[r2SCAN+rVV10] cesium oxide (Cs2O) (Pnnm, no. 58) (remark: doubtful: it includes the strain energy of another functional's geometry): energy relative to the R-3m phase = 53.97 meV per atom